compound  system  method  remark  result
densified vitreous SiO<sub>2</sub>  one Kr atom  PBE0-D3(BJ) on r2SCAN+rVV10 geometries  not checked against measurements; the glass is a bond-switching model  median of E<sub>TS</sub> − E<sub>gas</sub> for permeation over 5 cells (TS: highest point of the easiest path through the glass, gas: free-gas reference state) 3.10 eV; median percolation barrier for diffusion through 5 glass cells, each measured from its deepest site 2.80 eV
porous carbon-doped oxide (SiCOH) with a methyl-to-silicon ratio of 2:3 (Si<sub>27</sub>C<sub>18</sub>O<sub>45</sub>H<sub>54</sub> supercell)  one triplet O2 molecule, at one cell's bottleneck, centred 2.96 Å from the nearest atom of the undisturbed glass, closest contact O to H 2.92 Å  r2SCAN+rVV10  not checked against measurements; the glass is a bond-switching model; the search can miss sites where the gas takes an electron or reacts; a lower path may be missing; the top is approximate, as no saddle converged  permeation barrier (highest point on the lowest-barrier path through the glass, relative to the free gas) -0.12 eV; diffusion barrier (highest point on the lowest-barrier path through the glass, relative to the lowest-energy site) 0.08 eV; zero-point vibrational energy correction to the permeation barrier height 0.01 eV
Si<sub>30</sub>C<sub>10</sub>O<sub>55</sub>H<sub>30</sub> supercell representing OSG (SiCOH) with 1 terminal methyl per 3 Si  one N2 molecule, at one cell's bottleneck, centred 1.79 Å from the nearest atom of the undisturbed glass, closest contact N to H 2.48 Å  r2SCAN on r2SCAN+rVV10 geometries  not checked against measurements; the glass is a bond-switching model; what the saddle joins is unconfirmed; the top is approximate, as no saddle converged  permeation barrier (highest point on the lowest-barrier path through the glass, relative to the free gas) 0.18 eV; diffusion barrier (highest point on the lowest-barrier path through the glass, relative to the lowest-energy site) 0.23 eV
OSG (SiCOH) with one methyl group per Si atom (modeled as Si<sub>22</sub>C<sub>22</sub>O<sub>33</sub>H<sub>66</sub>)  one H2O molecule  PBE0-D3(BJ) on r2SCAN+rVV10 geometries  not checked against measurements; the glass is a bond-switching model; in some cells a lower path may be missing  median of E<sub>TS</sub> − E<sub>gas</sub> for permeation over 5 cells (TS: highest point of the easiest path through the glass, gas: free-gas reference state) -0.08 eV; median percolation barrier for diffusion through 5 glass cells, each measured from its deepest site 0.43 eV
amorphous SiOCN with 11% H (modelled as Si40O40N18C10H14)  one Cl2 molecule  PBE0-D3(BJ) on r2SCAN+rVV10 geometries  not checked against measurements; the glass is a bond-switching model; for the intact gas, which may also react with the glass; may be too low, as a cell with no path isn't counted  median of E<sub>TS</sub> − E<sub>gas</sub> for permeation over 2 cells (TS: highest point of the easiest path through the glass, gas: free-gas reference state) 0.38 eV; median percolation barrier for diffusion through 2 glass cells, each measured from its deepest site 0.87 eV
a-SiCN:H with 39 at.% H (modeled as Si<sub>36</sub>N<sub>22</sub>C<sub>28</sub>H<sub>54</sub>)  one CH4 molecule, at one cell's bottleneck, in a ring of 13 Si, 10 C and 3 N atoms, centred 1.67 Å from the nearest atom of the undisturbed glass, closest contact H to H 1.75 Å  PBE0-D3(BJ) on r2SCAN+rVV10 geometries  not checked against measurements; the glass is a bond-switching model  permeation barrier (highest point on the lowest-barrier path through the glass, relative to the free gas) 0.70 eV; diffusion barrier (highest point on the lowest-barrier path through the glass, relative to the lowest-energy site) 1.00 eV
PSG with a 1:8 P:Si atomic ratio (modeled as Si<sub>32</sub>P<sub>4</sub>O<sub>74</sub>)  one NH3 molecule, at one cell's bottleneck, in a ring of 8 Si, 1 P and 9 O atoms, centred 1.62 Å from the nearest atom of the undisturbed glass, closest contact N to Si 1.88 Å  rev-vdW-DF2 on r2SCAN+rVV10 geometries  not checked against measurements; the glass is a bond-switching model; a lower path may be missing  permeation barrier (highest point on the lowest-barrier path through the glass, relative to the free gas) 0.44 eV; diffusion barrier (highest point on the lowest-barrier path through the glass, relative to the lowest-energy site) 1.09 eV
SiO<sub>2</sub> (amorphous, Si:OH = 6:1, model formula Si<sub>36</sub>O<sub>75</sub>H<sub>6</sub>)  one He atom, at one cell's bottleneck, in a ring of 9 Si and 9 O atoms, centred 2.05 Å from the nearest atom of the undisturbed glass, closest contact He to O 2.33 Å  r2SCAN+rVV10  not checked against measurements; the glass is a bond-switching model  permeation barrier (highest point on the lowest-barrier path through the glass, relative to the free gas) 0.27 eV; diffusion barrier (highest point on the lowest-barrier path through the glass, relative to the lowest-energy site) 0.32 eV; zero-point vibrational energy correction to the permeation barrier height 0.04 eV
silicon (amorphous, hydrogenated, 10 at.% H, cell formula H<sub>12</sub>Si<sub>108</sub>)  one CH4 molecule  PBE0-D3(BJ) on r2SCAN+rVV10 geometries  not checked against measurements; a learned potential made the glass; in some cells a lower path may be missing, or what the saddle joins is unconfirmed, or the barrier is only a lower bound for its path, or one of the path's saddles is unconfirmed, so the barrier may be too low  median of E<sub>TS</sub> − E<sub>gas</sub> for permeation over 5 cells (TS: highest point of the easiest path through the glass, gas: free-gas reference state) 4.68 eV; median percolation barrier for diffusion through 5 glass cells, each measured from its deepest site 5.04 eV
a-SiCN:H with 21 at.% H (modeled as Si<sub>46</sub>N<sub>32</sub>C<sub>26</sub>H<sub>28</sub>)  one NH3 molecule, at one cell's bottleneck, in a ring of 11 Si, 5 C and 6 N atoms, centred 1.79 Å from the nearest atom of the undisturbed glass, closest contact H to N 1.85 Å  r2SCAN on r2SCAN+rVV10 geometries  not checked against measurements; the glass is a bond-switching model; for the intact gas, which may also react with the glass  permeation barrier (highest point on the lowest-barrier path through the glass, relative to the free gas) 0.67 eV
organosilicate glass (SiCOH) with 25% of its bridges as Si-CH<sub>2</sub>-Si (Si<sub>32</sub>C<sub>16</sub>O<sub>48</sub>H<sub>32</sub> model)  one H2O molecule, at one cell's bottleneck, in a ring of 7 Si and 7 O atoms, centred 2.32 Å from the nearest atom of the undisturbed glass, closest contact H to O 1.78 Å  rev-vdW-DF2 on r2SCAN+rVV10 geometries  not checked against measurements; the glass is a bond-switching model  permeation barrier (highest point on the lowest-barrier path through the glass, relative to the free gas) -0.02 eV; diffusion barrier (highest point on the lowest-barrier path through the glass, relative to the lowest-energy site) 0.54 eV
non-crystalline Si<sub>2</sub>N<sub>2</sub>O  one Kr atom, at one cell's bottleneck, in a ring of 6 Si, 5 N and 1 O atoms, centred 1.72 Å from the nearest atom of the undisturbed glass, closest contact Kr to Si 2.35 Å  r2SCAN on r2SCAN+rVV10 geometries  not checked against measurements; a learned potential made the glass; bonds of the glass change  permeation barrier (highest point on the lowest-barrier path through the glass, relative to the free gas) 6.80 eV; diffusion barrier (highest point on the lowest-barrier path through the glass, relative to the lowest-energy site) 6.04 eV
amorphous Si<sub>40</sub>C<sub>44</sub>H<sub>60</sub> (SiC:H, [H] = 42 at.%)  one triplet O2 molecule, at one cell's bottleneck, centred 1.46 Å from the nearest atom of the undisturbed glass, closest contact O to H 2.11 Å  r2SCAN on r2SCAN+rVV10 geometries  not checked against measurements; the glass is a bond-switching model; the search can miss sites where the gas takes an electron or reacts; the gas is partly an ion, which semilocal DFT favours; another electronic state may be lower  permeation barrier (highest point on the lowest-barrier path through the glass, relative to the free gas) 1.79 eV; diffusion barrier (highest point on the lowest-barrier path through the glass, relative to the lowest-energy site) 1.43 eV
SiCO glass without hydrogen (carbon content 9 at.%, represented by Si<sub>42</sub>C<sub>10</sub>O<sub>64</sub>)  one Xe atom, at one cell's bottleneck, in a ring of 6 Si, 1 C and 5 O atoms, centred 1.78 Å from the nearest atom of the undisturbed glass, closest contact Xe to O 2.57 Å  r2SCAN+rVV10  not checked against measurements; the glass is a bond-switching model  permeation barrier (highest point on the lowest-barrier path through the glass, relative to the free gas) 5.79 eV; diffusion barrier (highest point on the lowest-barrier path through the glass, relative to the lowest-energy site) 6.22 eV; zero-point vibrational energy correction to the permeation barrier height 0.02 eV
non-crystalline Si<sub>4</sub>O<sub>5</sub>N<sub>2</sub>  one Ne atom, at one cell's bottleneck, in a ring of 7 Si, 3 N and 4 O atoms, centred 2.2 Å from the nearest atom of the undisturbed glass, closest contact Ne to O 2.40 Å  r2SCAN+rVV10  not checked against measurements; a learned potential made the glass  permeation barrier (highest point on the lowest-barrier path through the glass, relative to the free gas) 0.29 eV; diffusion barrier (highest point on the lowest-barrier path through the glass, relative to the lowest-energy site) 0.45 eV; zero-point vibrational energy correction to the permeation barrier height 0.03 eV
fluorosilicate glass (SiOF) with 7% F (modelled as Si36F8O68)  one Xe atom, at one cell's bottleneck, in a ring of 11 Si and 11 O atoms, centred 2.09 Å from the nearest atom of the undisturbed glass, closest contact Xe to O 2.99 Å  r2SCAN+rVV10  not checked against measurements; the glass is a bond-switching model  permeation barrier (highest point on the lowest-barrier path through the glass, relative to the free gas) 1.42 eV; diffusion barrier (highest point on the lowest-barrier path through the glass, relative to the lowest-energy site) 1.66 eV; zero-point vibrational energy correction to the permeation barrier height 0.01 eV
SiN:H (amorphous, H content 20 at.%, model Si<sub>44</sub>N<sub>62</sub>H<sub>26</sub>)  one Kr atom, at one cell's bottleneck, in a ring of 9 Si and 9 N atoms, centred 1.71 Å from the nearest atom of the undisturbed glass, closest contact Kr to H 2.30 Å  r2SCAN on r2SCAN+rVV10 geometries  not checked against measurements; the glass is a bond-switching model  permeation barrier (highest point on the lowest-barrier path through the glass, relative to the free gas) 2.47 eV; diffusion barrier (highest point on the lowest-barrier path through the glass, relative to the lowest-energy site) 2.59 eV
Si<sub>28</sub>B<sub>6</sub>P<sub>4</sub>O<sub>75</sub> model of BPSG with three B and two P for every 14 Si  one Cl2 molecule, at one cell's bottleneck, in a ring of 5 Si, 1 B, 1 P and 7 O atoms, centred 2.19 Å from the nearest atom of the undisturbed glass, closest contact Cl to B 2.56 Å  PBE0-D3(BJ) on r2SCAN+rVV10 geometries  not checked against measurements; the glass is a bond-switching model  permeation barrier (highest point on the lowest-barrier path through the glass, relative to the free gas) 1.30 eV; diffusion barrier (highest point on the lowest-barrier path through the glass, relative to the lowest-energy site) 1.67 eV
a-C:H with a hydrogen content of 36 at.% (simulation cell C<sub>96</sub>H<sub>54</sub>)  one triplet O2 molecule, at one cell's bottleneck, in a ring of 17 C atoms, centred 1.63 Å from the nearest atom of the undisturbed glass, closest contact O to H 1.96 Å  r2SCAN on r2SCAN+rVV10 geometries  not checked against measurements; the glass is a bond-switching model; the search can miss sites where the gas takes an electron or reacts; a lower path may be missing  permeation barrier (highest point on the lowest-barrier path through the glass, relative to the free gas) 1.66 eV; diffusion barrier (highest point on the lowest-barrier path through the glass, relative to the lowest-energy site) 1.67 eV